First-principles data

| Crystal | Space group | Functional | Elastic stiffness c44 [GPa] | Voigt-Reuss-Hill Poisson ratio ν_VRH | Longitudinal sound velocity vl (polycrystalline) [km/s] | Polycrystalline shear wave velocity [km/s] | Debye temperature (elastic) [K] |
|---|---|---|---|---|---|---|---|
| HgZnSe2 | P-4m2 | DFT (PBEsol) | 28.62 | 0.345 | 3.496 | 1.700 | 193.2 |
| TiIrRhAl6 | No. 99 | PET-OMat-S (machine-learned potential) | 59.18 | 0.294 | 5.748 | 3.102 | 394.0 |